{"compound": "Sr2Zn7Al", "space_group": "No. 115", "method": "r²SCAN", "net spin moment [Bohr magnetons per atom]": 0.00}
{"compound": "NbV3O8", "space_group": "No. 8", "method": "r2SCAN+U", "net spin moment [Bohr magnetons per atom]": 0.00}
{"compound": "TmAg2In", "space_group": "No. 225", "method": "r²SCAN", "remark": "4f moments left out", "net spin moment [Bohr magnetons per atom]": 0.00}
{"compound": "Cu4Au3Al2", "space_group": "P-1", "method": "r²SCAN", "net spin moment [Bohr magnetons per atom]": 0.00}
{"compound": "ordered TiGe0.5Si1.5", "space_group": "No. 38", "method": "r²SCAN", "net spin moment [Bohr magnetons per atom]": 0.00}
{"compound": "NaIn(CO3)2", "space_group": "R-3", "method": "r²SCAN", "net spin moment [Bohr magnetons per atom]": 0.00}
{"compound": "Mg2CdSe3", "space_group": "Cmc21", "method": "r2SCANh", "net spin moment [Bohr magnetons per atom]": 0.00}
{"compound": "Mn7(PO4)6", "space_group": "No. 2", "method": "r²SCAN", "net spin moment [Bohr magnetons per atom]": 0.00}
{"compound": "Y2NiB10", "space_group": "No. 55", "method": "r²SCAN", "net spin moment [Bohr magnetons per atom]": 0.00}
{"compound": "CrFeSi2", "space_group": "No. 4", "method": "r²SCAN", "remark": "the magnetic order is undecided", "net spin moment [Bohr magnetons per atom]": 0.00}
{"compound": "hexagonal MnNiGe", "space_group": "No. 194", "method": "r²SCAN", "net spin moment [Bohr magnetons per atom]": 0.00}
{"compound": "Cu3PS4", "space_group": "Pmn21", "method": "r2SCAN+rVV10", "net spin moment [Bohr magnetons per atom]": 0.00}
{"compound": "Ni2B", "space_group": "I4/mcm", "method": "r²SCAN", "net spin moment [Bohr magnetons per atom]": 0.00}
{"compound": "CaHf4O9", "space_group": "C2/m", "method": "r²SCAN", "net spin moment [Bohr magnetons per atom]": 0.00}
{"compound": "MgAg5", "space_group": "No. 65", "method": "r²SCAN", "net spin moment [Bohr magnetons per atom]": 0.00}
{"compound": "α-strontium metasilicate", "method": "PBE0", "net spin moment [Bohr magnetons per atom]": 0.00}
{"compound": "TiPt2", "space_group": "Immm", "method": "r²SCAN", "net spin moment [Bohr magnetons per atom]": 0.00}
{"compound": "body-centered cubic arsenic", "method": "r²SCAN", "net spin moment [Bohr magnetons per atom]": 0.00}
{"compound": "Ba2InSbO6", "space_group": "No. 225", "method": "r2SCAN+rVV10", "net spin moment [Bohr magnetons per atom]": 0.00}
{"compound": "indium antimonide-I", "method": "HSE06+D3", "net spin moment [Bohr magnetons per atom]": 0.00}
{"compound": "CaGeTe2", "space_group": "No. 123", "method": "r²SCAN", "net spin moment [Bohr magnetons per atom]": 0.00}
{"compound": "CuIn3P2S2", "space_group": "No. 115", "method": "r²SCAN", "net spin moment [Bohr magnetons per atom]": 0.00}
{"compound": "TbNi(SO4)(OH)3", "space_group": "No. 62", "method": "r2SCAN+U", "remark": "4f moments left out", "net spin moment [Bohr magnetons per atom]": 0.00}
{"compound": "La2PbO", "space_group": "No. 129", "method": "HSE06", "net spin moment [Bohr magnetons per atom]": 0.00}